Relaxed structures from a DFT study of the reaction RhCl3* → RhCl2* + Cl* on Si-terminated MnP-type RhSi(011) (axes b < a < c) precovered with 8.2 I per nm²

They can include metastable forms and reference structures, such as a clean host or a free molecule. Learned potentials proposed many of the starting structures, and made any amorphous part.

A slab (I13Rh48Si48), relaxed in rev-vdW-DF2 with the first 48 atoms held:
109
Lattice="13.2151 0 0 -5.5688 11.9845 0 0 0 25" pbc="T T F"
Si 12.645 1.027 6
Si 5.431 1.414 6
Si 7.949 4.023 6
Si 0.735 4.41 6
Si 3.253 7.019 6
Si 9.255 7.406 6
Si -1.443 10.016 6
Si 4.559 10.403 6
Rh 10.353 0.718 6.726
Rh 1.421 2.201 6.726
Rh 5.657 3.714 6.726
Rh 9.94 5.197 6.726
Rh 0.961 6.71 6.726
Rh 5.244 8.194 6.726
Rh -3.735 9.707 6.726
Rh 0.548 11.19 6.726
Rh 3.475 0.243 6.992
Rh 7.711 1.756 6.992
Rh -1.221 3.239 6.992
Rh 3.015 4.752 6.992
Rh 7.298 6.235 6.992
Rh -1.681 7.748 6.992
Rh 2.602 9.231 6.992
Rh 6.838 10.744 6.992
Si 3.701 2.543 7.718
Si 9.702 2.93 7.718
Si -0.995 5.539 7.718
Si 5.006 5.926 7.718
Si 7.524 8.535 7.718
Si 0.31 8.922 7.718
Si 2.828 11.531 7.718
Si -4.386 11.918 7.718
Si 0.161 2.173 8.795
Si 6.162 2.559 8.795
Si 8.68 5.169 8.795
Si 1.466 5.556 8.795
Si 3.984 8.165 8.795
Si -3.23 8.552 8.795
Si -0.712 11.161 8.795
Si 5.289 11.548 8.795
Rh 6.848 0.35 9.521
Rh 11.084 1.863 9.521
Rh 2.152 3.346 9.521
Rh 6.388 4.859 9.521
Rh -2.544 6.343 9.521
Rh 1.692 7.856 9.521
Rh 5.975 9.339 9.521
Rh -3.004 10.852 9.521
Rh 4.233 1.404 9.823
Rh 8.455 2.926 9.795
Rh -0.465 4.387 9.761
Rh 3.739 5.922 9.755
Rh 8.046 7.402 9.768
Rh -0.938 8.934 9.803
Rh 3.375 10.414 9.762
Rh 7.569 11.9 9.762
Si 9.124 0.725 10.502
Si 1.94 1.054 10.537
Si 4.386 3.728 10.488
Si 10.492 4.047 10.513
Si -0.258 6.702 10.502
Si 5.747 7.088 10.481
Si 8.236 9.701 10.527
Si 1.108 10.059 10.48
Si 6.973 3.731 11.544
Si 9.45 6.447 11.546
Si 5.658 0.362 11.617
Si 11.664 0.828 11.619
Si 2.229 6.752 11.64
Si -2.446 9.803 11.618
Si 0.951 3.391 11.653
Si 4.742 9.348 11.65
Rh 7.165 6.11 12.238
Rh 2.425 9.065 12.202
Rh 7.649 1.546 12.34
Rh 2.959 4.551 12.32
Rh -1.726 7.586 12.285
Rh 6.776 10.559 12.316
Rh 3.345 0.084 12.397
Rh -1.378 3.104 12.365
Rh 0.715 1.122 12.5
Rh 4.991 2.579 12.49
Rh 9.203 4.161 12.504
Rh 0.27 5.584 12.482
Rh 4.531 7.101 12.47
Rh -0.144 10.1 12.509
Rh 4.117 11.554 12.466
Rh 8.817 8.607 12.569
Si 5.274 4.875 13.103
Si -2.059 5.36 13.155
Si 2.698 2.298 13.331
Si 0.577 7.885 13.32
Si 6.512 8.255 13.319
Si 9.877 1.976 13.352
Si -4.231 10.905 13.364
Si 1.955 11.081 13.407
I 5.711 11.433 14.618
I 6.279 1.796 14.682
I 7.704 5.008 14.672
I -2.968 7.577 14.727
I -1.326 10.913 14.728
I 3.558 5.791 14.823
I -0.471 4.154 14.862
I 2.593 2.402 15.879
I 0.605 7.575 15.878
I 6.191 8.115 15.873
I 2.271 10.828 15.943
I 9.778 2.27 15.973
I -4.468 10.905 15.983
